Computed values

Formula  Symmetry  System  Method  Energy of formation [eV/atom]  experiment
AlLiCsF5  Imma, no. 74  -  r²SCAN+rVV10  -3.55  -
Ti6Si2P  P-62m, no. 189  -  r²SCAN  -0.90  -
SnIn8O8  Fm-3m, no. 225  -  r²SCAN  -1.28  -
ZrMoC2  R-3m  -  r²SCAN  -0.49  -
Tm3Lu5O12  R-3  -  HSE06  -3.73  -
Pr2K4Se3S4  P2, no. 3  -  r²SCAN+rVV10  -1.66  -
Bi2P3N7  P-421m, no. 113  -  r²SCAN  -0.24  -
GaZnSbTe  R3m, no. 160  -  HSE06  -0.41  -
CaLaO4F  Cm, no. 8  -  r²SCAN  -2.62  -
famatinite In0.25Ga0.75As  -  -  r²SCAN  -0.42  -
Pb2Ca3Si3O11  P3, no. 143  -  r²SCAN  -2.85  -
TiO2-II  Pbcn  -  r²SCAN  -3.32  TiO2 (TiO2 type): formation enthalpy -945 kJ/mol
RaCa2Sn3Te3O18  P312  -  r²SCAN  -1.96  -
NaCa2Ni2V2O12As  P21/c, no. 14  -  r²SCAN+U  -2.31  -
Pa2MgO6  Immm, no. 71  -  HSE06  -3.55  -
Al2CuGeSiAs5  C2, no. 5  -  HSE06  -0.29  -
Cs2Rb3KTa2O8  R3  -  r²SCAN  -2.40  -
Mg4GeO6  R-3m, no. 166  -  HSE06  -2.46  -
Bi2La  P21/c, no. 14  -  r²SCAN+rVV10  -0.87  -
Nb4TiZr3O12N4  P1, no. 1  -  HSE06  -2.63  -
Ir7Os8Li6  R-3m, no. 166  nonmagnetic calculation  r²SCAN  -0.12  -
Li5CuP2O8  Pm, no. 6  -  r²SCAN+U  -2.45  -
Rb6Si8O19  C2, no. 5  -  r²SCAN  -2.68  -
SnHgAs2  I-42d, no. 122  -  r²SCAN  -0.04  -